With ωB97X-D3(BJ), we obtain for Sc(CH₃)Br₂ + Al(CH₃)₃ → Sc(CH₃)₂Br + Al(CH₃)₂Br (gas-phase ligand exchange) a distance between the newly bonded Sc and C atoms in the first product of 2.16 Å, a Mayer bond order of the first product's new scandium–carbon bond of 1.04, a q_Hirshfeld(Sc) in product 1 of 0.74 e, a r(Al–Br) for the bond formed in the second product of 2.27 Å, a MBO(Al–Br) for the new bond in the second product of 1.12 and a charge on the aluminum centre in the second product by Hirshfeld partitioning of 0.55 e. With ωB97X-D3(BJ), we obtain for the gas-phase ligand exchange ScCp2Cl + Al(CH3)3 → Sc(CH3)CpCl + Al(CH3)2Cp a bond length r(Sc–C) (reactant 1, reacting bond) of 2.44 Å, a MBO of the reacting Sc–C bond in reactant 1 of 1.82, a Hirshfeld charge of Sc in the first reactant of 0.44 e, a d(Al–C) of the reacting bond in the second reactant of 1.96 Å, a Mayer bond order of the reacting Al-C bond in the second reactant of 1.05 and a Hirshfeld charge on Al in the second reactant of 0.59 e. With ωB97X-D3(BJ), we obtain for the reactant complex of the gas-phase ligand exchange Sc(Me-amd)Cp2 + AlCl3 → Sc(Me-amd)CpCl + AlCpCl2 (singlet; Me-amd: N,N'-dimethylacetamidinate) a Sc–C distance (bond broken in the reaction) of 2.46 Å, a Mayer bond order of the Sc–C bond broken in the reaction of 1.98, an Al–Cl distance (bond broken in the reaction) of 2.20 Å, a Mayer bond order of the Al–Cl bond broken in the reaction of 0.77, a r(Sc–Cl) for the bond made in the reaction of 2.61 Å and a MBO(Sc–Cl) for the bond formed during the reaction of 0.53.